Simulation summary

DFT-r2SCAN gives WTi5C6 (C2/m) (remark: doubtful: it includes the strain energy of another functional's geometry) an energy of formation of -0.90 eV/atom. In experiments on HfSi (Pnma), the formation enthalpy is -142 kJ/mol (298 K). DFT-PBEsol predicts that FeB-type hafnium monosilicide has an energy of formation of -0.90 eV/atom. DFT-r2SCAN predicts that As substituting for Ge (next to 3 Ge and 1 Si) in Ge7Si5 (P1) (1 in 21) has a substitution energy of 0.71 eV. rev-vdW-DF2 predicts that an atomically thin sheet of monoclinic Mo3Se5Te (Cm, no. 8) (2 monolayers) has a calculated smallest direct gap of 1.205 eV. r2SCAN+D3(BJ) predicts that Zr substituting for Hf (site 3 of 4) in Hf4S2Se3Te3 (P3m1) (1 in 12) (remark: doubtful) has a density of states within about 0.4 eV of the Fermi level of 0.115 states/eV per atom. DFT-PBEsol gives the (010) surface of orthorhombic Ta2S5 (Pmmn, no. 59) (7.5 Å thick film) an ionization energy of 5.38 eV. AM05 predicts that rhombohedral FePdSi4 (R-3m, no. 166) has a density of states within about 0.4 eV of the Fermi level of 0.363 states/eV per atom. DFT-PBEsol gives the (101) surface of tetragonal KNi2Se2 (I4/mmm, no. 139) (7.4 Å thick film) a density of states within about 0.2 eV of the Fermi level of 0.983 states/eV per atom. DFT-HSE06 gives the (110) surface of cubic CaH2 (calcium hydride) (Fm-3m, no. 225) (22.8 Å thick film) an electron affinity of 1.84 eV. DFT-PBE gives rhombohedral InBP2 (R3m, no. 160) a volume of 18.5 Å³/atom. DFT (LDA) gives P substituting for N (site 2 of 2) in HfTi2N3 (Immm) (16.7% P) a density of states within about 0.4 eV of the Fermi level of 0.427 states/eV per atom. vdW-DF-cx gives hexagonal Al3B3N3Sb2P (P-62m, no. 189) (remark: doubtful) a density of states within about 0.4 eV of the Fermi level of 0.070 states/eV per atom. DFT (LDA) gives the (10-10) surface of rhombohedral ZrTiN2 (R-3m, no. 166) (5.4 Å thick film) a work function of 3.59 eV. DFT-PBEsol gives the (11-20) surface of Ga2NP (P3m1) (3.5 Å film) an electron affinity of 3.25 eV. SevenNet-0 (machine-learned potential) gives rhombohedral NaLiTaNbO6 (R3, no. 146) an elastic Debye temperature of 432.4 K. DFT-r2SCAN gives a neutral Ni-on-Al antisite (next to 8 Al and 4 Ni) in NiAl5 (P2/m) (36-atom cell, Al-rich) a defect formation energy of -0.13 eV. Measurements on Bi (R-3m) find a = 4.546, c = 11.862 Å (hexagonal axes, 298 K, asymmetric X-ray film method) and a density of 9.808 g/cm³ (298 K). DFT-PBE predicts that rhombohedral Bi (R-3m) has a lattice constant a of 4.590 Å, a lattice constant c of 12.11 Å, a density of 9.425 g/cm³, a mean distance to the nearest neighbour of 3.110 Å and a shortest distance between two atoms of 3.110 Å. PBE0@PBE predicts that an atomically thin sheet of orthorhombic Sn3ZnO4 (Pmm2, no. 25) (2 monolayers) has a calculated band gap of 2.46 eV. revPBE predicts that a neutral Al vacancy in Ba2AlTaO6 (P4/mmm) (40-atom cell) has a net spin moment of the cell of 3 μB and a largest spin moment on one atom of 0.350 μB. As measured, bulk Si (Fd-3m) has a smallest direct gap of 3.4 eV (300 K). DFT-HSE06 gives the (001) surface of c-silicon (H-passivated thin film, t = 6.8 Å) a calculated smallest direct gap of 2.407 eV. PET-OMat-S+D3(BJ) (machine-learned potential) gives the neutral Se vacancy (site 2 of 3) in trigonal WMoSe3Te (P3m1, no. 156) (24-atom supercell, elemental reference states) a defect formation energy of 3.58 eV. DFT-PBE gives a neutral O vacancy (site 2 of 4) in Y2TaNbO8 (C2) (24-atom cell, from the pure elements) a defect formation energy of 5.85 eV. DFT-PBEsol gives the (100) surface of tetragonal SnPbSeTe (P4/nmm, no. 129) (6.6 Å thick film) an electron affinity of 4.12 eV. DFT-PBEsol gives triclinic Mg4SiGe3N8 (P1, no. 1) a hole mass (harmonic mean over directions) of 1.742 m_e and an energy of mixing from MgGeN2 and MgSiN2 in the Pna21 structure of 3.398 meV/atom. DFT (LDA) predicts that the (110) surface of orthorhombic PdNi3 (Pmmm, no. 47) (6.2 Å thick film) has a density of states within about 0.2 eV of the Fermi level of 1.911 states/eV per atom, a spin polarisation near the Fermi level of -80.32 % and a largest spin moment on one atom of 0.770 μB. DFT-PBEsol gives the neutral In vacancy in hexagonal InGa2P3 (P63mc, no. 186) (36-atom supercell, elemental reference states) (remark: doubtful) a defect formation energy of 3.32 eV. DFT (LDA) gives the neutral Mo vacancy in tetragonal NbMoRu6 (P4/mmm, no. 123) (+2% biaxial (001) strain, 32-atom supercell, elemental reference states) (remark: doubtful: it includes the strain energy of another functional's geometry) a defect formation energy of 4.36 eV. DFT (LDA) predicts that the (010) surface of orthorhombic Li2CuO2 (lithium cuprate) (Immm, no. 71) (7.2 Å thick film) has a work function of 3.56 eV. MS2 gives Hf4Si4P2ICl (I4mm) (remark: doubtful: it includes the strain energy of another functional's geometry) an energy of mixing from Hf2Si2PI and Hf2Si2PCl in the P4mm structure of 23.08 meV/atom. DFT-PBE gives the (111) surface of cubic Au3Cu (Pm-3m, no. 221) (11.5 Å thick film) (remark: doubtful: it includes the strain energy of another functional's geometry) a surface energy of 0.80 J/m2. DFT-PBE gives Ni on the Zn site (site 2 of 4) in monoclinic MgZn2O3 (Cm, no. 8) (substituted fraction x = 1/12) a net spin moment of the cell of 2 μB and a largest spin moment on one atom of 1.505 μB. revPBE predicts that the (11-20) surface of NiAs-type PtSn (P63/mmc, no. 194) (6.2 Å thick film) has a density of states within about 0.2 eV of the Fermi level of 0.411 states/eV per atom.